DFT results

C$_6$H$_{12}$CaN$_4$O$_9$S$_2$ (space group P$\bar{1}$, No. 2) was studied in r²SCAN+rVV10, where its theoretical band gap equals 4.97 eV.